* an isolated pair of neutral I and Cs atoms, lowest electronic state found, relative to the separate atoms: scalar-relativistic PBE0 (remark: not checked against measurements) energy relative to the separated atoms at R = 2.4 Å 0.444 eV, energy relative to the separated atoms at R = 2.6 Å -1.732 eV, energy relative to the separated atoms at R = 2.8 Å -2.878 eV